Computed values

formula	symmetry	case	functional	work function [eV]	measured
MnP-type NiSi	Pnma	(001) surface, 11.0 Å film	DFT-PBE	4.40	NiSi (Pnma): work function 4.84 eV